DFT results

SiC adsorbed on Ru(10-15)
functional: rev-vdW-DF2
adsorbate net charge from Bader charge analysis: -0.33 e
adsorption-induced work function change at a coverage of one adsorbate per 1.35 nm²: 0.07 eV
ω_max of the adsorbate (harmonic): 602 1/cm

Al(CH3)Cl* on Al/Co-terminated CoAl(110)
functional: rev-vdW-DF2
adsorbate net charge from Bader charge analysis: 0.52 e
adsorption-induced work function change at a coverage of one adsorbate per 0.91 nm²: -0.17 eV
ω_max of the adsorbate (harmonic): 3021 1/cm

adsorbed HfCl4 on clean RuAl(110), adsorbed without dissociation, 1.00/nm²
functional: r2SCAN+rVV10
remark: at best metastable, as a reacted form is lower in r2SCAN+rVV10
Q_Bader(adsorbate), net: -0.70 e
work function shift upon adsorption: -0.01 eV

thiophene adsorbed on amorphous SiO2 with 4.1 F per nm², adsorbed without dissociation, 0.69/nm²
functional: r2SCAN+rVV10
remark: one small patch, and a learned potential made the glass; the surface is metastable, as it has a lower form
Q_Bader(adsorbate), net: 0.04 e
vacuum level shift upon adsorption: -0.07 eV

CH2N adsorbed on Co/Si-terminated CoSi(100)
functional: rev-vdW-DF2
adsorbate net charge from Bader charge analysis: -1.26 e
adsorption-induced work function change at a coverage of one adsorbate per 1.17 nm²: -0.22 eV
ω_max of the adsorbate (harmonic): 3081 1/cm

surface-bound P atom on Si-terminated NbSi2(10-12)
functional: rev-vdW-DF2
adsorbate net charge from Bader charge analysis: -1.01 e
adsorption-induced work function change at a coverage of one adsorbate per 1.53 nm²: 0.00 eV
ω_max of the adsorbate (harmonic): 320 1/cm

Rh(cyclo[CCHCHCHCH])(CO)2 adsorbed on Rh(111) precovered with 5.7 CO per nm², lateral cell area: 1.57 nm²
functional: rev-vdW-DF2
adsorbate net charge from Bader charge analysis: -0.26 e
adsorbate-induced work function change: -0.67 eV
ω_max of the adsorbate (harmonic): 3113 1/cm

SiCl4 adsorbed on Si-terminated C54-TiSi2(111) precovered with 8.8 Si per nm², 1.36 nm² cell
functional: rev-vdW-DF2
adsorbate net charge from Bader charge analysis: -0.04 e
adsorbate-induced work function change: -0.11 eV
ω_max of the adsorbate (harmonic): 593 1/cm

OH* on Si-terminated CoSi2(111) precovered by SiCl* at 5.4 nm⁻², lateral cell area: 1.12 nm²
functional: rev-vdW-DF2
adsorbate net charge from Bader charge analysis: -0.81 e
adsorbate-induced work function change: 0.01 eV
ω_max of the adsorbate (harmonic): 3666 1/cm

Co(EtCp)2 adsorbed on hydroxylated α-Al2O3(0001), with 15.3 bridging OH per nm², coverage 0.73 per nm², intact
functional: r2SCAN+rVV10
Q_Bader(adsorbate), net: 0.01 e
vacuum level shift upon adsorption: 0.03 eV
absolute value of the Hirshfeld magnetic moment on the adsorbate: 0.98 μ_B

O atom adsorbed on the Si-terminated (112) surface of tetragonal MoSi2
functional: rev-vdW-DF2
adsorbate net charge from Bader charge analysis: -1.56 e
adsorption-induced work function change at a coverage of one adsorbate per 1.24 nm²: -0.01 eV
ω_max of the adsorbate (harmonic): 526 1/cm

HCOO on Cl-precovered Mo(110) (8.9 Cl/nm²), lateral cell area: 1.12 nm²
functional: rev-vdW-DF2
remark: the layer rearranges into a higher form than its reference, and a lower one may exist
adsorbate net charge from Bader charge analysis: -0.66 e
adsorbate-induced work function change: 0.12 eV
ω_max of the adsorbate (harmonic): 2939 1/cm